With r²SCAN, we obtain for TlTaO4 [P2/c] an average of the 6 shortest interatomic distances from the Tl site of 2.265 angstrom.